First-principles data

MS2 gives a 2D sheet of trigonal Hf1 S1 Se1 (P3m1) (5L) (remark: doubtful) an E_vac − E_CBM of 5.12 eV.